DFT results

Task: estimate the DFT-LDA result for rock-salt thallium iodide.
Answer: mean electronic dielectric constant ε∞ 5.831
Experiment gives TlI (Cmcm) an electronic permittivity of 7.7 (square of refractive index, labelled sodium D line).

Q: What does PBE+D3(BJ) give for AlBNP in P-6m2 (-2.4% biaxial strain in the (0001) plane, other dimensions held) (remark: doubtful)?
A: The mean electronic dielectric constant ε∞ is 11.71.

Task: estimate the GGA-PBEsol result for stishovite (SiO2) in P42/mnm (+1.5% shear strain between [110] and [001]).
Answer: mean electronic dielectric constant ε∞ 3.467
Measurements on unstrained SiO2 (amorphous) find an electronic permittivity of 2.25.

Task: estimate the DFT-LDA result for cubic boron phosphide (+2.25% isotropic strain within the (001) plane).
Answer: mean electronic dielectric constant ε∞ 9.230
Experiment gives unstrained BP (zinc-blende, F-43m) an electronic permittivity of 8.2.

Task: estimate the PBE+D3(BJ) result for K2AuF5 in Cmcm (remark: doubtful).
Answer: mean electronic dielectric constant ε∞ 1.982

Task: estimate the GGA-PBEsol result for ordered Mg₀.₅Cd₀.₂₅Zn₀.₂₅O in Pm (+0.8% isotropic strain within the (001) plane) (remark: doubtful).
Answer: mean electronic dielectric constant ε∞ 4.199 and zero-frequency electronic refractive index (directional average) 2.049

Task: estimate the GGA-PBEsol result for orthorhombic CaCl2 in Pnnm (+2.4% biaxial strain in the (010) plane).
Answer: mean electronic dielectric constant ε∞ 2.776 and zero-frequency electronic refractive index (directional average) 1.666
As measured, unstrained CaCl2 (Pnnm) has a refractive index of 1.52 (at 589 nm, 298 K).

Task: estimate the GGA-PBEsol result for InAlS3 in P63/mmc (+1% uniaxial strain along [11-20]) (remark: doubtful).
Answer: mean electronic dielectric constant ε∞ 7.670 and zero-frequency electronic refractive index (directional average) 2.769

Q: What does GGA-PBE give for rhombohedral perovskite potassium niobate?
A: The mean electronic dielectric constant ε∞ is 5.130, the zero-frequency electronic refractive index (directional average) is 2.265 and the refractive index difference ne − no is -0.124.
In experiments on KNbO3 (Amm2), the electronic permittivity is 4.69 and the refractive index is 2.3. In experiments on KNbO3 (orthorhombic, Amm2), the size of the birefringence is 0.1323 (single crystal, at 1064 nm).

Task: estimate the GGA-PBEsol result for K₂TaBiO₆ in Fm3̄m (remark: doubtful).
Answer: mean electronic dielectric constant ε∞ 5.843 and zero-frequency electronic refractive index (directional average) 2.417

Q: What does r²SCAN give for marcasite-type osmium diphosphide (remark: doubtful)?
A: The mean electronic dielectric constant ε∞ is 16.18 and the zero-frequency electronic refractive index (directional average) is 4.022.

Task: estimate the GGA-PBEsol result for ruthenium diselenide in Pnnm (ε_[010] = -2.4%, uniaxial) (remark: doubtful).
Answer: mean electronic dielectric constant ε∞ 19.19 and zero-frequency electronic refractive index (directional average) 4.381